First-principles data

- Hf4C3N in P4/mmm, (110) surface, 4.6 Å film: r²SCAN surface energy 1.96 J/m2
- MnNi3 in P63/mmc, no. 194, (0001)-oriented surface, 8.1 Å thick film: rev-vdW-DF2 (remark: doubtful: it includes the strain energy of another functional's geometry) surface energy 2.25 J/m2
- Al2GeTe in I-42d, no. 122, (110)-oriented surface, 10.5 Å thick film: r²SCAN surface energy 0.69 J/m2
- AsN2PV4 in P-6m2, no. 187, (11-20)-oriented surface, 6.0 Å thick film: HSEsol (remark: doubtful: it includes the strain energy of another functional's geometry) surface energy 1.88 J/m2
- BaHg2 in Imma, (110) surface, 6.5 Å film: HSE (remark: doubtful: it includes the strain energy of another functional's geometry) surface energy 0.52 J/m2
- AgGeInO4 in I-4, no. 82, (100)-oriented surface, 5.4 Å thick film: r²SCAN surface energy 0.85 J/m2
- AcClO in P4/nmm, no. 129, (100)-oriented surface, 8.4 Å thick film: r²SCAN surface energy 0.74 J/m2
- Ta2Ge in I4/mcm, (101) surface, 6.0 Å film: GGA-PBEsol surface energy 2.40 J/m2
- Br2CaH2O2Pb in Cm, no. 8, (010)-oriented surface, 7.8 Å thick film: HSE surface energy 0.27 J/m2
- PbFCl-type FNdSe, (100)-oriented surface, 6.0 Å thick film: GGA-PBEsol surface energy 0.79 J/m2
- Al2B2GaN5 in Imm2, no. 44, (010)-oriented surface, 21.4 Å thick film: MACE-MPA-0 (machine-learned potential) surface energy 2.44 J/m2
- ZnGeN2 in I-42d, (110) surface, 6.4 Å film: HSE surface energy 1.85 J/m2